[ωB97X-D3(BJ)] gas-phase abstraction Ru(acac)3 + H → Ru(CH3C(O)CHC(CH2)O)(acac)2 + H2, acac: acetylacetonate: partial atomic charge (Hirshfeld) on Ru in product 1 = 0.57 e, r(H-H) for the newly formed bond in product 2 = 0.76 angstrom, Mayer BO (new H-H bond, product 2) = 1.00